Measurements on GaN (P63mc) find an ionisation energy of 7.5 eV (p-type; sum of electron affinity and band gap). At the DFT-PBE level, a (10-10)-oriented surface of GaN (5.5 Å thick film) shows an ionization potential of 5.72 eV.